Relaxed structures from a DFT study of a Ge dangling bond (backed by two Ge and one Si) near the interface of SiO2 on relaxed Si0.25Ge0.75(001)

They can include metastable forms and reference structures, such as a clean host or a free molecule. Learned potentials proposed many of the starting structures, and made any amorphous part.

A reaction's end (Ge70H5O72Si66, charge -1), relaxed in r2SCAN:
213
Lattice="11.2212 0 0 0 11.2212 0 0.0683 0.5976 30.4881" pbc="T T T"
O 10.649 5.551 0.146
Ge 1.901 7.747 0.324
O 11.11 0.343 0.373
O 3.572 11.181 0.419
Ge 6.678 1.219 0.513
O 5.418 9.404 0.563
Si 4.774 4.864 0.723
Si 6.671 6.403 0.744
Si 0.954 1.503 0.822
Si 10.073 10.378 0.846
Si 9.666 4.519 0.908
Si 2.75 0.381 1.81
Ge 2.829 5.903 1.757
Si 5.884 8.392 1.762
Ge 5.654 2.972 1.929
Ge 0.121 8.609 1.873
Ge 8.331 0.201 2.043
Ge 11.055 3.051 2.139
Ge 8.318 5.773 2.326
Ge 4.165 1.614 3.32
Ge 1.489 4.441 3.306
Ge 4.264 7.243 3.258
Ge 1.547 10.011 3.28
Ge 9.868 7.31 3.405
Ge 7.056 9.832 3.354
Ge 9.706 1.603 3.527
Ge 7.013 4.211 3.585
Ge 0.036 0.134 4.74
Ge 5.577 0.096 4.691
Si 2.821 3.018 4.748
Si 2.904 8.63 4.718
Ge 0.028 5.795 4.751
Ge 5.556 5.759 4.778
Si 8.485 8.617 4.839
Si 8.433 2.955 4.989
Ge 1.432 1.602 6.124
Ge 1.466 7.231 6.108
Ge 7.052 7.176 6.139
Si 4.214 9.976 6.146
Ge 6.991 1.499 6.187
Si 4.176 4.368 6.167
Si 9.863 4.398 6.193
Si 9.858 9.99 6.178
Ge 2.838 0.161 7.538
Ge 5.621 8.601 7.532
Ge 0.025 2.992 7.559
Ge 5.584 2.968 7.552
Ge 2.815 5.781 7.55
Ge 8.454 5.773 7.571
Ge 0.031 8.599 7.558
Ge 8.457 11.354 7.578
Ge 4.198 1.581 9.005
Ge 9.838 1.585 8.988
Ge 7.049 4.339 8.98
Ge 1.435 4.367 8.996
Ge 4.216 7.201 8.97
Ge 9.827 7.202 8.999
Ge 1.453 9.977 8.999
Ge 7.045 9.957 8.992
Si 2.839 3 10.393
Si 8.467 2.976 10.382
Ge 11.21 5.744 10.398
Ge 5.605 5.757 10.37
Si 2.854 8.588 10.391
Si 8.429 8.594 10.388
Ge 5.632 11.38 10.399
Ge 11.24 11.38 10.409
Si 9.802 9.966 11.736
Ge 1.46 1.614 11.793
Ge 7.079 1.601 11.784
Si 9.818 4.334 11.777
Si 4.208 4.37 11.762
Ge 1.446 7.159 11.754
Ge 7.025 7.184 11.763
Si 4.236 9.964 11.756
Ge 8.419 5.73 13.141
Ge 11.177 8.548 13.082
Ge 2.902 11.388 13.149
Ge 11.239 3.011 13.215
Ge 5.651 3.056 13.155
Ge 2.821 5.717 13.2
Ge 5.586 8.574 13.188
Ge 8.479 11.368 13.18
Ge 1.386 9.959 14.416
Ge 4.339 1.607 14.577
Ge 9.839 1.601 14.63
Ge 9.833 7.095 14.55
Ge 4.135 7.187 14.63
Ge 7.085 9.921 14.579
Ge 1.446 4.343 14.726
Ge 6.994 4.462 14.676
Si 8.512 8.532 15.935
Si 2.659 8.594 15.915
Si 2.883 2.871 16.045
Si 8.424 3.02 15.979
Ge 0.081 11.349 15.954
Ge 5.76 11.367 16
Ge 11.239 5.822 16.132
Ge 5.563 5.921 16.137
Ge 3.769 10.368 17.027
Si 2.04 0.857 17.126
Si 10.312 9.518 17.12
Si 7.222 1.553 17.342
Si 0.833 7.836 17.259
Si 4.269 4.296 17.378
Si 7.057 7.393 17.421
Ge 9.894 4.213 17.48
H 10.91 3.169 17.969
O 8.431 0.919 18.298
O 7.728 6.285 18.4
O 6.489 8.566 18.443
Si 5.554 2.667 18.54
O 3.298 5.08 18.496
H 3.964 10.011 18.497
O 9.904 9.955 18.663
O 1.865 0.797 18.79
O 1.029 7.702 18.911
O 4.372 1.604 18.971
Si 8.875 5.505 19.224
Si 9.017 11.097 19.391
O 0.886 5.207 19.638
Si 2.938 1.581 19.719
O 2.285 3.038 19.848
Si 2.38 4.621 19.751
O 9.944 6.61 19.771
O 6.229 3.163 19.929
Si 6.656 9.169 19.94
Si 0.325 6.694 19.966
O 7.71 10.387 20.043
O 9.966 0.63 20.492
O 8.155 4.828 20.52
O 5.213 9.698 20.489
Si 6.704 4.271 20.987
O 5.577 5.432 21.002
O 7.152 8.004 20.97
O 3.205 0.997 21.186
O 2.976 5.126 21.153
O 3.962 7.513 21.249
O 0.674 7.125 21.477
Si 4.223 5.978 21.683
Si 4.423 8.988 21.724
Si 10.57 11.482 21.965
O 3.132 9.826 22.195
O 10.085 9.959 22.174
O 0.964 11.475 22.189
O 6.822 3.522 22.399
Si 2.572 11.346 22.38
Si 6.95 7.978 22.581
O 5.547 8.761 22.898
O 9.924 1.251 23.062
O 6.936 6.456 23.112
Si 0.51 6.864 23.061
O 4.243 5.817 23.289
O 8.159 8.679 23.342
O 11.025 5.447 23.381
Si 9.682 9.129 23.489
O 10.756 7.966 23.701
O 3.122 0.634 23.813
O 1.937 6.945 23.793
Si 6.563 3.079 23.926
O 5.202 2.235 24.086
Si 9.347 1.958 24.401
O 7.74 2.065 24.354
O 9.941 3.434 24.484
Si 3.241 6.293 24.475
Si 7.193 5.939 24.635
Si 10.174 4.999 24.688
O 6.546 4.455 24.803
O 8.786 5.817 24.824
O 9.689 10.039 24.783
Si 4.09 1.373 24.889
O 2.897 5.013 25.378
O 3.955 7.433 25.36
O 6.56 7.061 25.629
O 3.17 2.422 25.692
O 9.757 1.17 25.751
O 11.017 5.263 26.031
Si 10.214 10.867 26.028
O 4.772 11.575 25.961
O 0.611 10.788 26.128
Si 3.257 3.848 26.433
Si 5.204 7.599 26.378
O 5.204 9.148 26.871
O 4.707 4.061 27.108
Si 4.508 10.582 27.24
O 9.573 10.223 27.361
O 2.897 10.477 27.389
Si 1.409 11.064 27.521
O 2.209 3.867 27.633
Si 10.775 5.185 27.631
O 5.023 6.613 27.638
O 1.299 1.424 27.799
O 9.258 5.67 27.954
O 10.956 3.638 28.143
Si 5.29 5.112 28.19
O 6.864 4.763 28.303
O 0.629 6.17 28.327
Si 1.169 2.912 28.398
Si 10.29 9.748 28.739
O 0.612 10.281 28.687
O 5.061 11.151 28.669
O 10.359 8.166 28.973
Si 8.099 5.476 29.064
H 4.803 8.095 29.292
O 4.582 4.995 29.634
Si 0.282 7.147 29.612
O 7.502 6.853 29.731
H 4.197 8.34 29.652
H 7.461 2.369 29.774
O 9.463 10.442 29.937
O 1.543 2.862 29.959
O 8.7 4.522 30.246
Si 5.109 11.385 30.306

A reaction's end (Ge70H5O72Si66, charge -1), relaxed in HSE06:
213
Lattice="11.2212 0 0 0 11.2212 0 0.0683 0.5976 30.4881" pbc="T T T"
O 5.924 9.483 0.118
O 10.58 5.585 0.172
O 11.175 0.302 0.408
O 3.766 11.079 0.428
Ge 6.759 1.305 0.478
Ge 1.708 7.417 0.55
Si 1.025 1.47 0.808
Si 4.782 4.872 0.765
Si 6.568 6.509 0.755
Si 9.604 4.537 0.943
Si 10.092 10.381 0.865
Si 5.672 8.582 1.532
H 4.237 8.999 1.685
Si 2.875 0.34 1.755
Ge 5.708 2.99 1.947
Ge 8.318 0.182 2.048
Ge 2.955 5.853 1.99
Ge 0.116 8.649 1.991
Ge 11.063 3.028 2.113
Ge 8.242 5.833 2.329
Ge 4.208 1.606 3.313
Ge 1.463 4.401 3.345
Ge 6.954 9.783 3.272
Ge 1.677 9.995 3.295
Ge 4.505 7.171 3.406
Ge 9.861 7.277 3.437
Ge 9.743 1.552 3.516
Ge 7.054 4.197 3.625
Si 2.995 8.55 4.735
Ge 0.083 11.307 4.727
Ge 5.595 11.297 4.688
Si 2.835 2.979 4.755
Ge 0.029 5.772 4.786
Si 8.427 8.608 4.793
Ge 5.575 5.614 4.921
Si 8.482 2.91 4.987
Ge 1.446 1.563 6.13
Ge 1.492 7.213 6.114
Si 9.847 9.951 6.141
Ge 7.008 1.473 6.185
Si 4.171 4.265 6.248
Si 9.873 4.365 6.215
Ge 7.068 7.133 6.156
Si 4.235 9.956 6.157
Ge 0.021 8.568 7.544
Ge 5.643 8.578 7.538
Ge 5.598 2.892 7.601
Ge 0.045 2.963 7.569
Ge 2.821 5.746 7.567
Ge 8.473 5.75 7.592
Ge 8.477 11.327 7.568
Ge 2.853 11.353 7.551
Ge 4.208 1.526 9.047
Ge 9.846 1.56 8.989
Ge 1.446 4.338 9.015
Ge 7.054 4.315 8.989
Ge 4.226 7.181 8.971
Ge 9.844 7.176 9.016
Ge 7.066 9.932 8.995
Ge 1.445 9.951 8.991
Si 2.852 2.974 10.409
Si 8.475 2.955 10.383
Ge 5.612 5.739 10.374
Ge 11.222 5.718 10.411
Si 2.854 8.568 10.386
Si 8.441 8.571 10.396
Ge 5.649 11.335 10.421
Ge 0.026 11.359 10.411
Si 9.808 9.948 11.739
Ge 1.462 1.594 11.801
Ge 7.086 1.583 11.785
Si 9.819 4.314 11.781
Si 4.215 4.356 11.768
Ge 1.454 7.141 11.758
Ge 7.028 7.169 11.77
Si 4.236 9.934 11.763
Ge 8.424 5.714 13.143
Ge 11.181 8.531 13.084
Ge 5.661 3.043 13.153
Ge 11.24 2.996 13.218
Ge 2.829 5.705 13.203
Ge 5.584 8.554 13.197
Ge 2.909 11.369 13.151
Ge 8.486 11.354 13.179
Ge 1.389 9.943 14.418
Ge 4.338 1.601 14.571
Ge 9.835 1.592 14.632
Ge 9.83 7.088 14.554
Ge 4.131 7.179 14.643
Ge 7.083 9.917 14.576
Ge 1.443 4.34 14.722
Ge 6.996 4.452 14.677
Si 8.507 8.531 15.932
Si 2.654 8.588 15.928
Ge 0.083 11.341 15.94
Si 2.884 2.872 16.03
Si 8.425 3.014 15.982
Ge 5.756 11.369 15.993
Ge 11.238 5.819 16.131
Ge 5.567 5.914 16.136
Ge 3.765 10.376 17.021
Si 2.04 0.866 17.101
Si 10.308 9.519 17.111
Si 7.206 1.56 17.339
Si 0.822 7.836 17.266
Si 4.261 4.297 17.367
Si 7.055 7.39 17.419
Ge 9.906 4.202 17.476
H 10.92 3.158 17.972
O 8.399 0.918 18.301
O 7.755 6.284 18.372
Si 5.536 2.678 18.531
O 3.297 5.084 18.486
O 6.474 8.538 18.459
H 3.96 10.036 18.497
O 9.888 9.967 18.646
O 1.849 0.828 18.76
O 4.357 1.609 18.944
O 1.008 7.706 18.918
Si 8.883 5.498 19.21
Si 8.993 11.093 19.379
O 0.897 5.22 19.649
Si 2.925 1.597 19.691
Si 2.39 4.636 19.749
O 2.29 3.056 19.845
O 9.942 6.594 19.782
O 6.175 3.193 19.929
Si 6.635 9.16 19.945
Si 0.319 6.697 19.978
O 7.696 10.371 20.03
O 9.933 0.63 20.481
O 8.138 4.823 20.488
O 5.195 9.704 20.48
Si 6.696 4.28 20.98
O 7.119 8.017 21.002
O 3.186 0.999 21.149
O 2.992 5.141 21.146
O 5.581 5.448 21.06
O 3.958 7.534 21.27
O 0.653 7.128 21.492
Si 4.216 6.001 21.707
Si 4.404 9.018 21.727
Si 10.546 11.498 21.949
O 3.116 9.859 22.195
O 10.063 9.983 22.189
O 0.938 11.495 22.151
Si 2.542 11.376 22.35
O 6.872 3.526 22.381
Si 6.913 8.02 22.61
O 5.519 8.818 22.909
O 9.909 1.272 23.045
Si 0.482 6.895 23.078
O 6.878 6.515 23.174
O 4.193 5.862 23.314
O 11.005 5.481 23.413
O 8.125 8.725 23.355
Si 9.649 9.159 23.499
O 10.712 7.989 23.702
O 3.063 0.713 23.771
O 1.902 7.01 23.822
Si 6.565 3.081 23.894
O 5.188 2.257 23.991
Si 9.325 1.969 24.382
O 7.717 2.051 24.352
O 9.883 3.458 24.442
Si 3.193 6.33 24.5
Si 10.124 5.012 24.688
Si 7.146 5.946 24.671
Si 4.082 1.42 24.818
O 6.53 4.446 24.783
O 8.743 5.836 24.838
O 9.655 10.054 24.801
O 2.803 5.032 25.354
O 3.918 7.419 25.439
O 9.769 1.196 25.729
O 3.234 2.472 25.686
O 6.501 7.011 25.716
O 4.774 11.58 25.831
Si 10.216 10.893 26.019
O 10.943 5.227 26.05
O 0.61 10.784 26.093
Si 3.222 3.9 26.42
Si 5.17 7.63 26.449
O 5.21 9.201 26.852
O 4.637 4.233 27.11
Si 4.527 10.654 27.152
O 2.921 10.514 27.323
O 9.602 10.272 27.374
Si 1.425 11.058 27.473
O 2.155 3.852 27.599
Si 10.702 5.129 27.641
O 1.269 1.409 27.76
O 4.975 6.755 27.791
O 9.207 5.653 27.989
O 10.91 3.591 28.15
Si 5.22 5.214 28.253
O 0.578 6.098 28.336
Si 1.14 2.886 28.373
O 6.785 4.824 28.351
O 5.074 11.349 28.514
O 0.674 10.245 28.65
Si 10.339 9.762 28.724
O 10.391 8.172 28.924
Si 8.038 5.513 29.105
Si 0.207 7.087 29.575
O 4.508 5.022 29.685
H 7.621 2.465 29.794
O 7.469 6.888 29.773
O 1.549 2.826 29.922
O 9.541 10.422 29.946
Si 5.283 11.459 30.153
O 8.656 4.551 30.268
H 2.729 9.049 30.439

A reaction's end (Ge70H5O72Si66, charge -1), relaxed in HSE06:
213
Lattice="11.2212 0 0 0 11.2212 0 0.0683 0.5976 30.4881" pbc="T T T"
O 10.568 5.563 0.128
Ge 1.918 7.647 0.198
O 11.134 0.331 0.376
Ge 6.701 1.188 0.509
O 5.459 9.327 0.454
O 3.616 11.179 0.456
Si 4.774 4.843 0.748
Si 6.68 6.374 0.746
Si 0.963 1.504 0.81
Si 10.112 10.353 0.842
Si 9.635 4.504 0.912
H 3.243 8.975 1.438
Si 5.91 8.368 1.716
Si 2.761 0.411 1.818
Ge 2.838 5.894 1.768
Ge 0.2 8.591 1.835
Ge 5.68 2.948 1.93
Ge 8.36 0.18 2.036
Ge 11.06 3.051 2.132
H 3.523 9.209 2.107
Ge 8.316 5.766 2.351
Ge 4.179 1.62 3.333
Ge 1.495 4.434 3.311
Ge 4.304 7.215 3.269
Ge 7.06 9.817 3.328
Ge 1.545 10.04 3.299
Ge 9.905 7.312 3.376
Ge 9.71 1.599 3.523
Ge 7.022 4.188 3.598
Ge 0.017 0.127 4.748
Ge 0.032 5.788 4.748
Si 2.918 8.623 4.721
Ge 5.583 11.3 4.682
Si 2.824 3.012 4.756
Ge 5.564 5.724 4.793
Si 8.494 8.6 4.814
Si 8.444 2.94 4.998
Ge 1.433 1.588 6.123
Ge 1.473 7.226 6.105
Ge 7.065 7.159 6.128
Si 4.223 9.965 6.149
Ge 6.993 1.483 6.185
Si 4.175 4.352 6.181
Si 9.87 4.391 6.193
Si 9.845 9.977 6.176
Ge 2.845 0.153 7.537
Ge 5.636 8.59 7.526
Ge 0.032 2.984 7.559
Ge 5.587 2.951 7.556
Ge 2.817 5.775 7.554
Ge 8.461 5.764 7.571
Ge 0.029 8.591 7.552
Ge 8.455 11.341 7.583
Ge 4.199 1.572 9.012
Ge 9.84 1.579 8.985
Ge 7.052 4.331 8.978
Ge 1.438 4.36 9
Ge 4.222 7.197 8.967
Ge 9.83 7.196 9.001
Ge 7.046 9.947 8.998
Ge 1.453 9.97 8.995
Si 2.842 2.995 10.397
Si 8.469 2.97 10.38
Ge 11.213 5.738 10.399
Ge 5.608 5.751 10.367
Si 2.857 8.584 10.388
Si 8.432 8.586 10.392
Ge 0.022 11.375 10.406
Ge 5.632 11.37 10.403
Si 9.805 9.962 11.734
Ge 1.459 1.61 11.794
Ge 7.08 1.597 11.782
Si 9.817 4.329 11.775
Si 4.211 4.368 11.762
Ge 1.45 7.155 11.753
Ge 7.024 7.179 11.765
Si 4.234 9.958 11.757
Ge 8.42 5.724 13.141
Ge 11.178 8.545 13.082
Ge 2.904 11.384 13.15
Ge 11.237 3.01 13.213
Ge 5.655 3.054 13.152
Ge 2.825 5.716 13.2
Ge 5.583 8.57 13.189
Ge 8.482 11.365 13.177
Ge 1.387 9.957 14.417
Ge 9.83 7.095 14.549
Ge 4.338 1.608 14.573
Ge 9.836 1.601 14.629
Ge 4.132 7.189 14.637
Ge 7.084 9.921 14.575
Ge 1.443 4.346 14.723
Ge 6.995 4.458 14.678
Si 8.508 8.533 15.932
Si 2.653 8.597 15.922
Ge 0.084 11.352 15.944
Si 2.882 2.875 16.035
Si 8.424 3.018 15.984
Ge 5.757 11.371 15.993
Ge 11.235 5.823 16.129
Ge 5.566 5.92 16.137
Ge 3.766 10.377 17.024
Si 2.042 0.869 17.116
Si 10.31 9.523 17.107
Si 7.212 1.557 17.342
Si 0.823 7.839 17.261
Si 4.263 4.296 17.371
Si 7.063 7.387 17.425
Ge 9.905 4.206 17.479
H 10.923 3.162 17.966
O 8.406 0.919 18.307
O 7.754 6.278 18.381
Si 5.541 2.673 18.533
O 3.301 5.078 18.494
O 6.493 8.542 18.461
H 3.966 10.023 18.496
O 9.894 9.967 18.643
O 1.858 0.826 18.777
O 1.007 7.706 18.911
O 4.36 1.611 18.961
Si 8.883 5.494 19.223
Si 9.008 11.095 19.384
Si 2.93 1.596 19.713
O 0.901 5.222 19.651
Si 2.392 4.634 19.757
O 9.944 6.592 19.787
O 2.291 3.054 19.86
O 6.198 3.185 19.92
Si 0.323 6.699 19.978
Si 6.655 9.159 19.951
O 7.713 10.371 20.039
O 9.961 0.624 20.481
O 8.144 4.817 20.505
O 5.213 9.698 20.484
Si 6.7 4.266 20.987
O 7.139 8.01 21.001
O 5.584 5.433 21.053
O 3.193 1.004 21.175
O 2.993 5.144 21.153
O 3.98 7.526 21.275
O 0.663 7.141 21.487
Si 4.227 5.991 21.711
Si 4.427 9.008 21.731
Si 10.568 11.486 21.953
O 3.135 9.846 22.193
O 10.073 9.973 22.181
O 0.959 11.476 22.176
O 6.842 3.498 22.384
Si 2.565 11.36 22.374
Si 6.935 8.005 22.61
O 5.545 8.811 22.912
O 9.929 1.264 23.042
Si 0.499 6.897 23.073
O 6.888 6.497 23.165
O 4.211 5.842 23.316
O 11.007 5.487 23.392
O 8.153 8.693 23.358
Si 9.671 9.154 23.5
O 10.751 8.002 23.713
O 3.105 0.659 23.805
O 1.923 6.989 23.811
Si 6.571 3.058 23.908
O 5.211 2.215 24.055
O 7.738 2.039 24.344
Si 9.346 1.965 24.376
O 9.899 3.456 24.417
Si 3.204 6.305 24.5
Si 10.139 5.009 24.672
Si 7.16 5.932 24.664
O 6.547 4.431 24.783
O 8.757 5.829 24.829
O 9.662 10.069 24.788
Si 4.095 1.381 24.874
O 2.809 5.005 25.348
O 3.926 7.388 25.447
O 9.784 1.202 25.73
O 3.213 2.447 25.689
O 6.514 7 25.705
O 4.764 11.576 25.945
O 10.97 5.22 26.026
Si 10.211 10.894 26.023
O 0.604 10.784 26.114
Si 3.228 3.878 26.418
Si 5.181 7.596 26.451
O 5.204 9.162 26.872
O 4.658 4.195 27.087
Si 4.503 10.592 27.228
O 9.57 10.265 27.362
O 2.895 10.462 27.361
Si 1.41 11.042 27.503
O 2.183 3.846 27.616
Si 10.728 5.12 27.619
O 1.311 1.396 27.792
O 5.01 6.708 27.787
O 9.213 5.593 27.951
O 10.932 3.575 28.117
Si 5.245 5.164 28.237
O 6.806 4.762 28.342
O 0.573 6.106 28.316
Si 1.157 2.882 28.38
Si 10.293 9.74 28.718
O 0.62 10.251 28.664
O 5.038 11.177 28.654
O 10.346 8.153 28.907
Si 8.072 5.436 29.08
Si 0.224 7.106 29.572
O 4.535 4.974 29.668
O 7.524 6.827 29.748
H 7.467 2.338 29.759
O 1.529 2.856 29.938
O 9.493 10.416 29.939
O 8.671 4.483 30.262
Si 5.125 11.358 30.296
